PBEsol (partly with r²SCAN force constants) + T-matrix and Boltzmann transport gives In on Si's site in beta-Si3N4 in P63/m (charge -3, In relaxed off the site, like an interstitial beside a vacancy, no free-carrier scattering, 1e20 defects/cm³, averaged over directions) (remark: the same calculation in r2SCAN missed its lab check on dopants that give free carriers; the defect's scattering is probably a little low; this method makes the pure crystal's conductivity far too high; a defect's relative effect may be much too large) a reduction of the lattice thermal conductivity at 300 K of 69 %. PBEsol (partly with r²SCAN force constants) + T-matrix and Boltzmann transport gives a nickel substitutional on gallium in wurtzite GaN in P6$_{3}$mc (charge q = 0, 2S = 3, n$_{def}$ = 1×10²⁰ cm⁻³, direction-averaged) (remark: the same calculation in r2SCAN missed its lab check; leaves out scattering by the defect's spin or reorientation) a reduction of the lattice thermal conductivity at 300 K of 13 % and an added thermal resistivity at 300 K of 0.67 m K/kW. HSE06 (partly with r²SCAN force constants) + T-matrix and Boltzmann transport gives substitutional antimony in c-Si (1E20 defects/cc, defect charge +1, free-carrier scattering off) (remark: the same calculation in r2SCAN missed its lab check on dopants that give free carriers) a reduction of the lattice thermal conductivity at 300 K of 55 % and an added thermal resistivity at 300 K of 7.0 m K/kW. HSE06 (partly with r²SCAN force constants) + T-matrix and Boltzmann transport gives B on Si's site in 4H-SiC in P63mc (4H polytype, hexagonal (h) Si site, charge -1, no free-carrier scattering, 1e20 defects/cm³, averaged over directions) (remark: the same calculation in r2SCAN missed its lab check on dopants that give free carriers; the defect's scattering is probably a little low) a reduction of the lattice thermal conductivity at 300 K of 16 % and an added thermal resistivity at 300 K of 0.42 m K/kW. PBEsol (partly with r²SCAN force constants) + T-matrix and Boltzmann transport predicts that Bi on C's site in C in Fd-3m (charge +1, no free-carrier scattering, 1e20 defects/cm³) (remark: the same calculation in r2SCAN missed its lab check on dopants that give free carriers; from a small supercell, whose images affect the defect strongly) has a reduction of the lattice thermal conductivity at 300 K of 82 % and an added thermal resistivity at 300 K of 2.0 m K/kW. HSE06 (partly with r²SCAN force constants) + T-matrix and Boltzmann transport gives a carbon substitutional on aluminum in cubic AlSb in F$\bar{4}$3m (1E20 defects/cc, defect charge +1, free-carrier scattering off) (remark: the same calculation in r2SCAN missed its lab check on dopants that give free carriers; the defect's scattering is probably a little low) a reduction of the lattice thermal conductivity at 300 K of 53 % and an added thermal resistivity at 300 K of 16 m K/kW. PBEsol (partly with r²SCAN force constants) + T-matrix and Boltzmann transport predicts that an oxygen substitutional on phosphorus in zinc-blende InP (uncharged, spin moment 1 μ$_{B}$ per defect, 1e20 defects per cm³) (remark: the same calculation in r2SCAN missed its lab check; leaves out scattering by the defect's spin or reorientation) has a reduction of the lattice thermal conductivity at 300 K of 31 % and an added thermal resistivity at 300 K of 8.8 m K/kW. PBEsol (partly with r²SCAN force constants) + T-matrix and Boltzmann transport predicts that an antimony substitutional on indium in zinc-blende AsIn in F$\bar{4}$3m (1E20 defects/cc, defect charge +2, free-carrier scattering off) (remark: the same calculation in r2SCAN missed its lab check on dopants that give free carriers; the defect's scattering is probably a little low; the host's gap nearly or wholly closes in this functional) has a reduction of the lattice thermal conductivity at 300 K of 21 % and an added thermal resistivity at 300 K of 13 m K/kW. PBEsol (partly with r²SCAN force constants) + T-matrix and Boltzmann transport gives a lithium substitutional on gallium in β-Ga$_{2}$O$_{3}$ (Ga_tet site, -2 charge state, n$_{def}$ = 1×10²⁰ cm⁻³, scattering by free carriers not included, isotropic average) (remark: the same calculation in r2SCAN missed its lab check on dopants that give free carriers; the defect's scattering is probably a little low; the change in the bonds probably reaches beyond the atoms calculated; probably a little high, from the phonon mesh) a reduction of the lattice thermal conductivity at 300 K of 12 % and an added thermal resistivity at 300 K of 7.9 m K/kW. PBEsol (partly with r²SCAN force constants) + T-matrix and Boltzmann transport predicts that a lithium substitutional on zinc in rhombohedral GaInO$_{4}$Zn in R3m (ordered structure, charge state -1, phonon-carrier scattering neglected, defect concentration 1×10²⁰ cm⁻³, directionally averaged) (remark: the same calculation in r2SCAN missed its lab check on dopants that give free carriers; the defect's scattering is probably a little low; the real, disordered material conducts heat much less well; probably a little high, from the phonon mesh) has a reduction of the lattice thermal conductivity at 300 K of 9.8 % and an added thermal resistivity at 300 K of 4.7 m K/kW. r²SCAN + T-matrix and Boltzmann transport predicts that a phosphorus substitutional on boron in cubic AsB in F$\bar{4}$3m (electrically neutral, 1x10^20 defects/cc) (remark: this method missed its lab check; rough, as its electronic state depends on the k-points) has a reduction of the lattice thermal conductivity at 300 K of 93 % and an added thermal resistivity at 300 K of 9.6 m K/kW. HSE06 (partly with r²SCAN force constants) + T-matrix and Boltzmann transport gives the zinc interstitial in zinc-blende AsGa (1E20 defects/cc, defect charge +2, free-carrier scattering off) (remark: the same calculation in r2SCAN missed its lab check on dopants that give free carriers; the defect's scattering is probably a little low) a reduction of the lattice thermal conductivity at 300 K of 43 % and an added thermal resistivity at 300 K of 16 m K/kW. PBEsol (partly with r²SCAN force constants) + T-matrix and Boltzmann transport predicts that Si on Ga's site in zinc-blende GaP in F-43m (charge +1, no free-carrier scattering, 1e20 defects/cm³) (remark: the same calculation in r2SCAN missed its lab check on dopants that give free carriers; the defect's scattering is probably a little low) has a reduction of the lattice thermal conductivity at 300 K of 32 % and an added thermal resistivity at 300 K of 4.8 m K/kW. r²SCAN + T-matrix and Boltzmann transport gives an erbium substitutional on magnesium in cubic MgO in Fm$\bar{3}$m (1E20 defects/cc, defect charge +1, free-carrier scattering off) (remark: this method missed its lab check on dopants that give free carriers; the defect's scattering is probably a little low) a reduction of the lattice thermal conductivity at 300 K of 32 % and an added thermal resistivity at 300 K of 8.6 m K/kW. r²SCAN + T-matrix and Boltzmann transport gives W on B's site in BN in F-43m (neutral, 1 unpaired electron, 1e20 defects/cm³) (remark: this method missed its lab check; leaves out scattering by the defect's spin or reorientation; the force constants are rough) a reduction of the lattice thermal conductivity at 300 K of 69 % and an added thermal resistivity at 300 K of 2.8 m K/kW. HSE06 (partly with r²SCAN force constants) + T-matrix and Boltzmann transport gives P on Al's site in alpha-Al2O3 in R-3c (charge -2, P relaxed off the site, no free-carrier scattering, 1e20 defects/cm³, averaged over directions) (remark: the same calculation in r2SCAN missed its lab check on dopants that give free carriers; the defect's scattering is probably a little low) a reduction of the lattice thermal conductivity at 300 K of 33 % and an added thermal resistivity at 300 K of 13 m K/kW. HSE06 (partly with r²SCAN force constants) + T-matrix and Boltzmann transport predicts that a silicon substitutional on indium in bixbyite In$_{2}$O$_{3}$ in Ia$\bar{3}$ (indium site of S$_{6}$ point symmetry, charge q = +1, scattering from mobile carriers omitted, [defect] = 1 × 10²⁶ m⁻³) (remark: the same calculation in r2SCAN missed its lab check on dopants that give free carriers; the defect's scattering is probably a little low) has a reduction of the lattice thermal conductivity at 300 K of 7.3 % and an added thermal resistivity at 300 K of 6.2 m K/kW. PBEsol (partly with r²SCAN force constants) + T-matrix and Boltzmann transport gives an arsenic substitutional on nitrogen in wurtzite AlN in P6$_{3}$mc (q = +1, spin 1/2, defects at 1×10²⁶ m⁻³, phonon-electron scattering omitted, mean over crystal directions) (remark: the same calculation in r2SCAN missed its lab check on dopants that give free carriers; the defect's scattering is probably a little low; leaves out scattering by the defect's spin or reorientation; from a small supercell, whose images affect the defect strongly; sensitive to a small gap between the defect's levels) a reduction of the lattice thermal conductivity at 300 K of 73 % and an added thermal resistivity at 300 K of 8.8 m K/kW. PBEsol (partly with r²SCAN force constants) + T-matrix and Boltzmann transport predicts that an oxygen substitutional on phosphorus in c-BP (uncharged, spin moment 1 μ$_{B}$ per defect, 1e20 defects per cm³) (remark: the same calculation in r2SCAN missed its lab check; leaves out scattering by the defect's spin or reorientation; from a small supercell, whose images affect the defect strongly) has a reduction of the lattice thermal conductivity at 300 K of 52 % and an added thermal resistivity at 300 K of 2.2 m K/kW. r²SCAN + T-matrix and Boltzmann transport predicts that W on Al's site in zinc-blende AlP in F-43m (charge +1, 2 unpaired electrons, no free-carrier scattering, 1e20 defects/cm³) (remark: this method missed its lab check on dopants that give free carriers; the defect's scattering is probably a little low; leaves out scattering by the defect's spin or reorientation) has a reduction of the lattice thermal conductivity at 300 K of 65 % and an added thermal resistivity at 300 K of 18 m K/kW. r²SCAN + T-matrix and Boltzmann transport predicts that an antimony substitutional on silicon in zinc-blende GeSi (ordered model, q = +1, n$_{def}$ = 1×10²⁰ cm⁻³, without phonon-carrier scattering) (remark: this method missed its lab check on dopants that give free carriers; the real, disordered material conducts heat much less well) has a reduction of the lattice thermal conductivity at 300 K of 59 % and an added thermal resistivity at 300 K of 11 m K/kW. PBEsol (partly with r²SCAN force constants) + T-matrix and Boltzmann transport predicts that the hydrogen interstitial in cubic AlAs (1E20 defects/cc, defect charge -1, free-carrier scattering off) (remark: the same calculation in r2SCAN missed its lab check on dopants that give free carriers; the defect's scattering is probably a little low) has a reduction of the lattice thermal conductivity at 300 K of 54 % and an added thermal resistivity at 300 K of 17 m K/kW. r²SCAN + T-matrix and Boltzmann transport predicts that the sodium interstitial in diamond-cubic Ge in Fd$\bar{3}$m (1E20 defects/cc, defect charge +1, free-carrier scattering off) (remark: this method missed its lab check on dopants that give free carriers) has a reduction of the lattice thermal conductivity at 300 K of 22 % and an added thermal resistivity at 300 K of 4.7 m K/kW. PBEsol (partly with r²SCAN force constants) + T-matrix and Boltzmann transport gives B on Sb's site in zinc-blende GaSb in F-43m (charge -2, no free-carrier scattering, 1e20 defects/cm³) (remark: the same calculation in r2SCAN missed its lab check on dopants that give free carriers; the defect's scattering is probably a little low; the host's gap nearly or wholly closes in this functional) a reduction of the lattice thermal conductivity at 300 K of 37 % and an added thermal resistivity at 300 K of 20 m K/kW. HSE06 (partly with r²SCAN force constants) + T-matrix and Boltzmann transport predicts that a nitrogen substitutional on oxygen in argutite (GeO$_{2}$) (defect conc. 1E20/cm³, zero charge, 1 unpaired e⁻, directional avg.) (remark: the same calculation in r2SCAN missed its lab check; leaves out scattering by the defect's spin or reorientation) has a reduction of the lattice thermal conductivity at 300 K of 2.3 % and an added thermal resistivity at 300 K of 0.46 m K/kW. HSE06 (partly with r²SCAN force constants) + T-matrix and Boltzmann transport predicts that an aluminum substitutional on hafnium in monoclinic HfO$_{2}$ in P2$_{1}$/c (defect charge -1, conc. 1E20 cm-3, w/o free-carrier scattering, directional avg.) (remark: the same calculation in r2SCAN missed its lab check on dopants that give free carriers; the defect's scattering is probably a little low; the host's anharmonic force constants fit less well than usual) has a reduction of the lattice thermal conductivity at 300 K of 15 % and an added thermal resistivity at 300 K of 14 m K/kW.